Crystal; Case; Method; Remark; EB(Zr 3d5/2) − EB(substrate Zr 3d5/2) [eV]
hydroxylated monoclinic ZrO2 (-111) facet with 4.5 μ-OH groups per nm²; "surface Zr atom (bonded to 6 O, and to O of the adsorbate; 1.2 Å below the adsorbate-free surface's top heavy atom) beside the adsorbed product of the step (O)2Zr(NEtMe)2* + H2O → (O)2Zr(NEtMe)(OH)* + HNEtMe (earlier: Zr(NEtMe)4 binds at O-H and loses NEtMe as HNEtMe, then the grafted group loses NEtMe as HNEtMe to another O-H), surface concentration Γ = 0.75 nm⁻²"; HSE06 ΔSCF on r²SCAN+rVV10 geometries; "its lab check passed, but had no case like this; the product may have lower forms; less sure for a transition metal in a compound"; 0.32